Computed values

PBEsol predicts that tin disulfide (SnS2) in Pna21 has a computed smallest direct gap of 1.667 eV. In the lab, SnS2 (CdI2 type, P-3m1) shows a smallest direct gap of 2.88 eV (single crystal, forbidden direct transitions, optical absorption). LDA predicts that ordered MgS0.5Te0.5 in R3m (+1.5% [1-100]/[0001] shear strain) has a computed smallest direct gap of 1.420 eV. LDA gives Ga4PAs2Sb in I-4 a computed smallest direct gap of 0.447 eV. MVS gives HfTl2Cl2Br4 in C2/m a computed smallest direct gap of 3.772 eV. LAK predicts that cadmium stannate (Cd2SnO4) in Pbam has a computed smallest direct gap of 1.427 eV. HSE06+D3 predicts that ScBrI2 in C2/m has a computed smallest direct gap of 2.269 eV. OFR2 predicts that Zn3BeTe4 in I-42m (-1% (001) biaxial strain) has a computed smallest direct gap of 2.086 eV. r2SCAN predicts that InNaSe2 in C2 (in the unit cell of NaInS2) has a computed smallest direct gap of 1.876 eV.